Computed values

Task: estimate the DFT (r2SCAN) result for complex of one oxygen vacancy and 2 hydrogen atoms near the a-SiO₂/a-InGaZnO₄ interface (0.8 angstroms inside the InGaZnO₄ (amorphous) from interface 1) (remark: one site in one model; one charge is only metastable; the passivant doesn't stay bonded at the defect; includes a wider rearrangement of the stack; an unsure charge correction; its depth differs with its charge; the same calculation in HSE06 missed its lab check).
Answer: (+4/+3) charge transition level above the a-InGaZnO₄ VBM 3.38 eV and (+4/+2) charge transition level above the a-InGaZnO₄ VBM 1.75 eV